Computed values

[PBE0-D3(BJ) on a saddle from the learned potential OrbMol-v2] gas-phase protolysis TaH3Cp2 + HI → TaH3CpI + CpH (remark: not checked against measurements; DFT didn't confirm this saddle): relative electronic energy of the singlet TS for step 1 of 2 (separated reactants taken as zero) = 88.0 kJ/mol, relative electronic energy of the singlet TS for step 2 of 2 (separated reactants taken as zero) = 128.9 kJ/mol
[r2SCAN-D4 on a saddle from the learned potential OrbMol-v2] gas-phase oxidative addition Ru(tmm)(CO)2 + Cl2 → Ru(tmm)Cl2(CO)2, tmm: trimethylenemethane (remark: not checked against measurements; DFT didn't confirm this saddle): singlet TS electronic energy with respect to the isolated reactants = -14.8 kJ/mol
[r2SCAN-D4 on a saddle from the learned potential OrbMol-v2] gas-phase oxidative addition TaHCp2 + SiH4 → TaH2(SiH3)Cp2 (remark: not checked against measurements; DFT didn't confirm this saddle; strong spin-orbit coupling is left out): transition-state electronic energy relative to the separated reactants, triplet path, step 2 of 2 = 74.2 kJ/mol
[r2SCAN-D4 on a saddle from the learned potential OrbMol-v2] homogeneous gas-phase protolytic reaction between SiHCl3 and CH3C(O)OH producing SiHCl2OC(CH3)(O) and HCl (remark: not checked against measurements; DFT didn't confirm this saddle): singlet TS electronic energy with respect to the isolated reactants = 31.6 kJ/mol
[r2SCAN-D4 on a saddle from the learned potential OrbMol-v2] the gas-phase oxidative addition RuH2(PF3)3 + HI → RuH3I(PF3)3 (remark: not checked against measurements; DFT didn't confirm this saddle): relative electronic energy of the singlet TS for step 2 of 2 (separated reactants taken as zero) = -90.1 kJ/mol
[PW6B95-D3(BJ) on a saddle from the learned potential OrbMol-v2] homogeneous gas-phase protolytic reaction between PtF6 and CH3SH producing Pt(CH3S)F5 and HF (remark: not checked against measurements; DFT didn't confirm this saddle; strong spin-orbit coupling is left out): transition-state electronic energy relative to the separated reactants, triplet path, step 1 of 2 = -179.7 kJ/mol
[PW6B95-D3(BJ) on a saddle from the learned potential OrbMol-v2] the gas-phase ligand exchange Ti(CH3)Cl3 + AlI3 → TiCl3I + Al(CH3)I2 (remark: not checked against measurements; DFT didn't confirm this saddle): singlet TS electronic energy with respect to the isolated reactants = 2.5 kJ/mol
[r2SCAN-D4 on a saddle from the learned potential OrbMol-v2] vapour-phase ligand metathesis Pt(CH3)2(1,5-C8H12) + AlH(CH3)2 → PtH(CH3)(1,5-C8H12) + Al(CH3)3, cod: 1,5-cyclooctadiene (remark: not checked against measurements; DFT didn't confirm this saddle): relative electronic energy of the singlet TS for step 2 of 2 (separated reactants taken as zero) = -76.9 kJ/mol